{"compound": "monoclinic TiMo2N4", "space_group": "C2/m", "method": "the RPA on formation and cohesion (on r2SCAN's orbitals)", "cohesive energy by the RPA [eV per atom]": 5.81}
{"compound": "arsenopyrite-type FeAsTe", "method": "the RPA on formation and cohesion (on r2SCAN's orbitals)", "cohesive energy by the RPA [eV per atom]": 3.37}
{"compound": "MgCdO2", "space_group": "R-3m", "method": "the RPA on formation and cohesion (on r2SCAN's orbitals)", "cohesive energy by the RPA [eV per atom]": 3.93, "formation energy by the RPA [eV per atom]": -2.10}
{"compound": "orthorhombic Zr4PtGa3", "space_group": "Imm2", "method": "the RPA on formation and cohesion (on r2SCAN's orbitals)", "cohesive energy by the RPA [eV per atom]": 5.45}
{"compound": "monoclinic SrZn2Sn2", "space_group": "P2_1/m", "method": "the RPA on formation and cohesion (on r2SCAN's orbitals)", "cohesive energy by the RPA [eV per atom]": 2.49}
{"compound": "hexagonal Sc2In", "space_group": "P6_3/mmc", "method": "the RPA on formation and cohesion (on r2SCAN's orbitals)", "cohesive energy by the RPA [eV per atom]": 3.83}
{"compound": "tetragonal Ba2MoO4", "space_group": "I4/mmm", "method": "the RPA on formation and cohesion (on r2SCAN's orbitals)", "cohesive energy by the RPA [eV per atom]": 5.48, "formation energy by the RPA [eV per atom]": -2.66}
{"compound": "rhombohedral In(NO2)3", "space_group": "R-3", "method": "the RPA on formation and cohesion (on r2SCAN's orbitals)", "cohesive energy by the RPA [eV per atom]": 3.48}
{"compound": "orthorhombic Y2SnBi", "space_group": "Cmcm", "method": "the RPA on formation and cohesion (on r2SCAN's orbitals)", "cohesive energy by the RPA [eV per atom]": 4.57}
{"compound": "rhombohedral TiMo2Be9", "space_group": "R-3m", "method": "the RPA on formation and cohesion (on r2SCAN's orbitals)", "cohesive energy by the RPA [eV per atom]": 4.11}
{"compound": "PtIn3", "space_group": "Immm", "method": "the RPA on formation and cohesion (on r2SCAN's orbitals)", "cohesive energy by the RPA [eV per atom]": 3.61}
{"compound": "orthorhombic Sr2IrO3", "space_group": "Immm", "method": "the RPA on formation and cohesion (on r2SCAN's orbitals)", "cohesive energy by the RPA [eV per atom]": 5.10, "formation energy by the RPA [eV per atom]": -2.15}